First-principles data

When Y3TlZnP4 in P-43m, no. 215 (+0.8% (001) biaxial strain) is calculated with DFT (PBE), the wavenumber of the lowest-lying optical phonon at the Brillouin zone centre (negative if imaginary) is 49.85 cm⁻¹ and the mean electronic dielectric constant ε∞ is 8.369. When Mg2AgCd in Fm-3m, no. 225 (ε_[111] = +1%, uniaxial) is calculated with PET-MAD-S 1.6 (machine-learned potential), the V/N is 19.2 Å3/atom.